[r2SCAN+rVV10] zinc blende Zn0.67Mg0.33O doped with 4.17% Sr on the cation sites, stress-free, one quasi-random Zn30Mg16Sr2O48 cell (remark: the same calculation in HSE06 missed its lab check): calculated band gap (counting any defect levels) = 2.0 eV
[HSE06 on r2SCAN+rVV10 geometries] antipolar orthorhombic (Pbca) Hf0.75Zr0.25O2 with Sr on 3.12% of the cation sites and compensating vacancies on 1.56% of the O sites, stress-free, one quasi-random Hf23Zr8SrO63 cell (remark: not checked against measurements): calculated band gap (counting any defect levels) = 5.7 eV
[HSE06 on r2SCAN+rVV10 geometries] polar Pca2₁ phase of HfO2 with 3.12 cat.% Be and compensating vacancies on 1.56% of O sites, (001) film at 0% biaxial strain, one quasi-random Hf31BeO63 cell, lowest unconstrained path found for polarization reversal in 32 formula units: calculated band gap (at the transition state) = 5.1 eV
[r2SCAN+rVV10] AlInS2Se monolayer of the α-In2Se3 structure type, stacked S-Al-Se-In-S upward from the bottom, relaxed from a polar start, fourfold metal below and sixfold above (remark: not checked against measurements; another form is lower than the polar one): calculated band gap = 1.6 eV
[HSE06 on r2SCAN+rVV10 geometries] P42/nmc tetragonal ZrO2, Sc on 12.5% of cation sites, compensating O vacancies on 3.12% of O sites, clamped to the polar phase's (001) plane at -2% biaxial strain, in its own lowest orientation, one quasi-random Zr28Sc4O62 cell (remark: not checked against measurements): calculated band gap (counting any defect levels) = 5.6 eV
[DFT (PBEsol)] single layer of SnS-type SnGeSeTe with Ge and Te in the upper sublayer and Sn and Se in the lower sublayer, relaxed from a polar start (remark: not checked against measurements): calculated band gap = 0.6 eV
[HSE06 on r2SCAN+rVV10 geometries] polar Pca2₁ phase of Hf0.5Zr0.5O2 with 3.12 cat.% Sr and compensating vacancies on 1.56% of O sites, (111) film at +1% biaxial strain, one quasi-random Zr16Hf15SrO63 cell, lowest unconstrained path found for polarization reversal in 32 formula units: calculated band gap (at the transition state) = 5.6 eV
[HSE06 on r2SCAN+rVV10 geometries] vacancy-compensated Na-doped wurtzite Zn0.67Mg0.33O (Na on 8.33% of cation sites, vacancies on 4.17% of O sites), stress-free, one quasi-random Zn28Mg16Na4O46 cell, lowest unconstrained path found for polarization reversal in 48 formula units: calculated band gap (at the transition state) = 2.7 eV
[HSE06 on r2SCAN+rVV10 geometries] bilayer of SnSSe (S-Sn-Se from the bottom) on ZrSe2 in AbC AcB stacking, sites lettered from the bottom, anions in capitals, strained to a common lattice (remark: not checked against measurements): calculated band gap = 0.9 eV
[HSE06 on r2SCAN+rVV10 geometries] charge-compensated Al/Si co-doped polar orthorhombic ZrO2 (Pca2_1) with Al on 6.25% and Si on 3.12% of cation sites and vacancies on 1.56% of O sites, stress-free, one quasi-random Zr29Al2SiO63 cell, uniform polarization reversal with oxygen crossing the cation planes, through Pbcm (remark: the polar phase is strongly distorted): calculated band gap (at the transition state) = 5.1 eV
[HSE06 on r2SCAN+rVV10 geometries] polar orthorhombic (Pca21) Hf0.75Zr0.25O2 with Gd on 6.25% of the cation sites and compensating vacancies on 1.56% of the O sites, stress-free, one quasi-random Hf23Zr7Gd2O63 cell, uniform polarization reversal with the polar and spacer layers swapping roles (remark: 4f levels left out): calculated band gap (at the transition state) = 5.3 eV
[HSE06 on r2SCAN+rVV10 geometries] polar Pca2₁ phase of Hf0.5Zr0.5O2 with 6.25 cat.% Lu and compensating vacancies on 1.56% of O sites, (111) film at +2% biaxial strain, one quasi-random Hf15Zr15Lu2O63 cell, uniform polarization reversal with the polar and spacer layers swapping roles: calculated band gap (at the transition state) = 5.2 eV